Simulation summary

We ran GGA-PBEsol on Y₃Rh₂Ge₃ in #63 and found that its mass per unit volume is 7.36 g/cm3 and its D(EF) is 0.46 per eV per atom.

When ScGa in #63 is calculated with r²SCAN, the mass per unit volume is 4.78 g/cm3 and the D(EF) is 0.66 per eV per atom.

We ran r²SCAN on CsKO in P4/nmm and found that its mass per unit volume is 4.27 g/cm3, its ΔE vs. competing phases is 32 meV/atom and its cohesive energy is 2.57 eV per atom.

When Tl₃TaO₄ in #173 is calculated with r2SCAN+rVV10, the mass per unit volume is 8.74 g/cm3, the ΔE vs. competing phases is 83 meV/atom and the cohesive energy is 5.10 eV per atom.